Fe4Rh3Ir9 in #223 by r2SCAN meta-GGA => B_0 291 GPa
rock-salt silver bromide by r2SCAN+rVV10 => rigidity modulus 11 GPa, E 30 GPa; vs lab value: shear modulus = 8.7 GPa (isotropic-solid value), Young's modulus = 24.7 GPa
MgHfO2(OH)2 in P21/c, (001) surface by r2SCAN+rVV10 => surface energy per unit area 1.18 J/m²
Mo5O12 in #60 by r2SCAN+U => site magnetic moment (max.) 1.62 μB, magnetization 0.00 T, E(lowest non-FM order) − E(FM) -27 meV per magnetic atom
RbTlFeCrVO5(PO4) in #12 by r2SCAN meta-GGA => formation energy -2.20 eV per atom
PbCuO2 in #74 by HSE06 hybrid DFT => theoretical minimum vertical gap between the valence and conduction bands 2.60 eV
Rb2PdSe2 in #71 by DD-r2SCANH with spin-orbit coupling => bandgap difference (lowest direct − fundamental, DD-r2SCANH) 0.59 eV
InZrN in #129 by r2SCAN meta-GGA => formation energy -1.07 eV per atom
LaV2Ag in #65 by r2SCAN meta-GGA => formation energy 0.13 eV per atom
SrYO2 in P21/m by r2SCAN meta-GGA => formation energy -3.03 eV per atom
CoInTeO5 in #4 by r2SCAN+U+rVV10 => site magnetic moment (max.) 2.62 μB, E(lowest non-FM order) − E(FM) -6.9 meV per magnetic atom
Li2V3AlC28S8 in R-3, double counting: fixed, bands: pbesol, kelvin: 600 by PBEsol+DMFT at 600 K with a fixed double counting => spectral weight on magnetic ions normalised to the total at the poorer edge of the DMFT energy gap, assigned 0 if there is no gap or a broad band sets it 0.00 %
Fe2Se3 (iron(III) selenide) in #59 by r2SCAN+rVV10 => site magnetic moment (max.) 3.25 μB, magnetization 0.00 T, E(lowest non-FM order) − E(FM) -425.4 meV per magnetic atom
GeSe3 in #1 by r2SCAN+rVV10 => formation energy -0.21 eV per atom
MnPtS4 in #74 by r2SCAN meta-GGA => calculated density 5.34 g/cm³, ΔE vs. competing phases 23 meV/atom, crystal binding energy relative to isolated atoms 4.05 eV per atom
MgBe8P6 in #11 by diffusion Monte Carlo on cohesion (with LDA's fixed nodes, against r2SCAN) => cohesive energy correction ΔE_coh from diffusion quantum Monte Carlo -0.30 eV per atom
Ca2CuGe2As in #156 by r2SCAN meta-GGA => magnetic moment per atom 0.00 Bohr magnetons per atom
LiCuMn2O4 in #12, double counting: following, bands: pbesol, kelvin: 600 by PBEsol+DMFT at 600 K => spectral weight on magnetic ions normalised to the total at the poorer edge of the DMFT energy gap, assigned 0 if there is no gap or a broad band sets it 21 %
W2CuSn in #143 by r2SCAN meta-GGA => volume per atom 19.3 Å^3/atom
BaSr2MoSe6 in #1 by r2SCAN meta-GGA => volume per atom 29.2 Å^3/atom
Cu3AsP in #164 by r2SCAN+rVV10 => volume per atom 15.1 Å^3/atom
CrPS4 in C2/m by r2SCAN+rVV10 => magnetic moment per atom 0.00 Bohr magnetons per atom
ScIr3B in #221, (110) face by r2SCAN meta-GGA => vacuum work function 4.65 eV
Y3N in #182 by r2SCAN meta-GGA => formation energy -0.87 eV per atom
MgVO2 in #141 by r2SCAN meta-GGA => B_0 181 GPa
Fe4CoPd6Pt7 in #38 by r2SCAN meta-GGA => calculated density 14.66 g/cm³, ΔE vs. competing phases 1 meV/atom, crystal binding energy relative to isolated atoms 5.11 eV per atom, Fermi-level density of states 0.57 per eV per atom
FeAsO4 in I41md by r2SCAN+U => B_0 207 GPa
NdMo2O7 in #136, (001) face by r2SCAN meta-GGA => vacuum work function 6.41 eV
Y4MnFe2GaO12 in P21/c by r2SCAN meta-GGA => theoretical band gap 0.78 eV
Fe6BeGa in #123 by DFT (PBEsol) => B_0 173 GPa
K2GeO2S in #63 by r2SCAN+rVV10 => formation energy -1.71 eV per atom
AlSCl7 in Pc by r2SCAN+rVV10 => magnetic moment per atom 0.00 Bohr magnetons per atom